First-principles data

Q: What does HSE12s give for Y₂RuCo (space group Fm3̄m)?
A: The DOS within ~0.2 eV of EF is 0.403 states/eV per atom and the Fermi-surface average of vF is 7.920 10⁵ m/s.

Q: What does r2SCAN meta-GGA give for the (110) face of Nb₅Mo₄ (space group I4/mmm) (13.6-Å-thick slab)?
A: The DOS within ~0.2 eV of EF is 0.812 states/eV per atom.

Task: estimate the HSE06 hybrid DFT result for YSc₂Al (space group P4mm).
Answer: DOS within ~0.2 eV of EF 0.949 states/eV per atom and Fermi-surface average of vF 2.531 10⁵ m/s

Task: estimate the WC result for the (101̄0) face of W₂Co₃Ni₃ (space group R32) (7.7-Å-thick slab).
Answer: DOS within ~0.2 eV of EF 1.046 states/eV per atom, spin polarisation near the Fermi level -12.78 % and largest atomic spin magnetic moment 1.287 Bohr magnetons

Task: estimate the DFT (PBEsol) result for a (100) thin film of SrScHfPt₂ (thickness: approx. 9 Å).
Answer: DOS within ~0.2 eV of EF 1.106 states/eV per atom

Q: What does r2SCAN+SOC give for the (001) surface of In8GaBi2 (space group Immm) (8.1 Å film)?
A: The DOS within ~0.2 eV of EF is 0.496 states/eV per atom.

Q: What does HSE12s give for the (110) face of TiCoAgAl (space group P4mm) (16.1-Å-thick slab)?
A: The DOS within ~0.2 eV of EF is 0.475 states/eV per atom.

Task: estimate the HSE06 hybrid DFT result for Zr₅Mo (space group P4/mmm).
Answer: DOS within ~0.2 eV of EF 1.198 states/eV per atom